| compound | space group | case | method | result |
|---|---|---|---|---|
| LaRh2B2N | I4/mmm | (100) surface plane, 5.8 Å film | PBEsol | density of states within about 0.2 eV of the Fermi level 0.360 states/eV per atom |
| ordered Cs0.5K0.5CdSb | P-3m1 | (11-20) surface plane, 4.8 Å film | PBEsol | surface energy 0.31 J/m² |
| TiRu2Ni3Al4 | - | (110) film, about 8 Å thick, with Si for the outermost Al | HSE12s | work function 4.71 eV |
| ScCu5Sn2 | P4/mmm | Nb on the Sc site, 1 in 4 | r2SCAN | substitution energy 1.28 eV |